First-principles data

According to DFT (r2SCAN), the C 1s core level of Ti4CN3 (Pm-3m) (reference: graphite, in space group 194) has a binding energy with respect to E_F of 281.97 eV, a BE shift of -2.43 eV, an initial-state core-level shift of -1.08 eV and a screening contribution to ΔE_B of -1.35 eV.